Calculated properties

DFT-r2SCAN predicts that LuY₁₅O₂₄ (C2) has an energy separation ΔE to the next valence band of 0.01 eV.
DFT-r2SCAN gives TlAg₂RhF₈ (P2/m) an energy separation ΔE to the next valence band of 0.14 eV.